First-principles data

Crystal	Space group	experiment	Functional	Density [g/cm³]	Lattice constant a [Å]
Ba2CaTeO6	I4/m	Ba2CaTeO6 (perovskite-type, Fm-3m): density = 6.04 g/cm³ (X-ray density)	LDA	6.263	5.859